Compound  Symmetry  Case  Theory  Result
trigonal ordered SnS1.5Se0.5  P3m1  under 4 GPa pressure  PBE+D3(BJ)  frequency of the lowest Γ-point optical mode (negative values denote imaginary frequencies) 44.07 cm-1
δ-TiH2  Fm-3m  -  PET-OMAD-S (machine-learned potential)  frequency of the lowest Γ-point optical mode (negative values denote imaginary frequencies) 1183 cm-1
tetragonal RuIr  P4/mmm  -  PBEsol  frequency of the lowest Γ-point optical mode (negative values denote imaginary frequencies) 158.3 cm-1
rhombohedral InScAl2N4  R-3m  -  PET-OMat-S (machine-learned potential)  frequency of the lowest Γ-point optical mode (negative values denote imaginary frequencies) 110.7 cm-1
trigonal HgCdSeTe  P3m1  -  MACE-MPA-0 (machine-learned potential)  frequency of the lowest Γ-point optical mode (negative values denote imaginary frequencies) 30.72 cm-1
Heusler YAu2In  Fm-3m  -  r2SCAN  frequency of the lowest Γ-point optical mode (negative values denote imaginary frequencies) 66.62 cm-1
CaMgFeH6  F-43m  -  PBEsol  frequency of the lowest Γ-point optical mode (negative values denote imaginary frequencies) 182.4 cm-1; mean electronic dielectric constant ε∞ 5.431; mean long-wavelength refractive index 2.330; optical anisotropy Δn (ne − no) 0.000
C54 titanium disilicide  Fddd  -  PET-MAD-S 1.6 (machine-learned potential)  frequency of the lowest Γ-point optical mode (negative values denote imaginary frequencies) 201.5 cm-1
cubic ordered InSe0.75S0.25  Pm-3m  -  r2SCAN  frequency of the lowest Γ-point optical mode (negative values denote imaginary frequencies) 22.26 cm-1
KMgSb  P4/nmm  -3% biaxial strain in the (001) plane  PBE  frequency of the lowest Γ-point optical mode (negative values denote imaginary frequencies) 74.35 cm-1
BaPbAsI  Pmm2  -  rev-vdW-DF2  frequency of the lowest Γ-point optical mode (negative values denote imaginary frequencies) -31.66 cm-1
InN  F-43m  +3% biaxial strain in the (111) plane  PBE  frequency of the lowest Γ-point optical mode (negative values denote imaginary frequencies) 399.4 cm-1
cubic Zn4GeBr4  P-43m  -  PBE  frequency of the lowest Γ-point optical mode (negative values denote imaginary frequencies) -121.2 cm-1
hexagonal dirubidium telluride (Rb2Te)  P6_3/mmc  under 1.5 GPa pressure  LDA  frequency of the lowest Γ-point optical mode (negative values denote imaginary frequencies) 50.07 cm-1
orthorhombic Ag4In2SnSb  Pmm2  -  MACE-MPA-0 (machine-learned potential)  frequency of the lowest Γ-point optical mode (negative values denote imaginary frequencies) 15.78 cm-1
rutile hafnium(IV) oxide  P4_2/mnm  -  LDA  frequency of the lowest Γ-point optical mode (negative values denote imaginary frequencies) 93.77 cm-1
4H-germanium  -  +2.4% isotropic strain within the (0001) plane  TPSS  frequency of the lowest Γ-point optical mode (negative values denote imaginary frequencies) 44.49 cm-1
rhombohedral scandium orthoaluminate (ScAlO3)  R32  -  PBE  frequency of the lowest Γ-point optical mode (negative values denote imaginary frequencies) 199.4 cm-1
monoclinic Cd3HgTe2Se2  Pm  -  Stillinger-Weber (force field)  frequency of the lowest Γ-point optical mode (negative values denote imaginary frequencies) 49.08 cm-1
tetragonal TaS4  P4/mcc  -  PET-OMAD-S (machine-learned potential)  frequency of the lowest Γ-point optical mode (negative values denote imaginary frequencies) 93.15 cm-1
orthorhombic NbW3Se8  Pmm2  -  GFN1-xTB (tight binding)  frequency of the lowest Γ-point optical mode (negative values denote imaginary frequencies) 20.53 cm-1
Ir3ZnN  Pm-3m  -  PET-OMat-S (machine-learned potential)  frequency of the lowest Γ-point optical mode (negative values denote imaginary frequencies) -113.3 cm-1
rhombohedral zinc tin trioxide (ZnSnO3)  R32  -  LDA  frequency of the lowest Γ-point optical mode (negative values denote imaginary frequencies) 121.5 cm-1
rhombohedral Mg5ZnO6  R3  -  PBE  frequency of the lowest Γ-point optical mode (negative values denote imaginary frequencies) 144.5 cm-1
orthorhombic ordered W5Ge0.5Si2.5  Fmm2  -  PET-MAD-S 1.6 (machine-learned potential)  frequency of the lowest Γ-point optical mode (negative values denote imaginary frequencies) 96.50 cm-1
trigonal PbSn2SSe2  P-3m1  -  PET-OMat-S (machine-learned potential)  frequency of the lowest Γ-point optical mode (negative values denote imaginary frequencies) -31.50 cm-1
cubic HfNiGe  F-43m  -  MACE-MPA-0 (machine-learned potential)  frequency of the lowest Γ-point optical mode (negative values denote imaginary frequencies) 178.6 cm-1
rhombohedral ordered KCl0.5Br0.5  R-3m  biaxially strained by +1% in the (0001) plane, cell otherwise fixed  PBEsol  frequency of the lowest Γ-point optical mode (negative values denote imaginary frequencies) 81.84 cm-1; mean electronic dielectric constant ε∞ 2.485; mean long-wavelength refractive index 1.577; optical anisotropy Δn (ne − no) -0.004
orthorhombic Ag4Pd  Ccce  -  MACE-MPA-0 (machine-learned potential)  frequency of the lowest Γ-point optical mode (negative values denote imaginary frequencies) -55.42 cm-1
orthorhombic In3GaSb2P2  Cmm2  under 4 GPa pressure  PET-OMAD-S (machine-learned potential)  frequency of the lowest Γ-point optical mode (negative values denote imaginary frequencies) 10.38 cm-1
alpha-quartz silicon(IV) oxide  -  under 5 GPa pressure  PBE  frequency of the lowest Γ-point optical mode (negative values denote imaginary frequencies) 137.5 cm-1
cubic Sc2MgTl  Fm-3m  in the Li2MgTl lattice  PBE  frequency of the lowest Γ-point optical mode (negative values denote imaginary frequencies) 161.5 cm-1